First-principles data

We ran HISS on Y on Hf's site in HfO2 [Pca21] (net spin 2 μB at charge +1 and 1 μB at charge 0) (remark: the same atoms are lower as another defect) and found that its offset ΔQ of the potential energy curve minima for charge states +1 and 0 is 3.36 amu^½ Å and its largest single-atom relaxation between charge states +1 and 0 is 0.16 Å.